First-principles data

The (11-20) face of Cr4Ga [R-3m, no. 166] was studied in DFT-r2SCAN, where its surface formation energy equals 2.14 J m-2.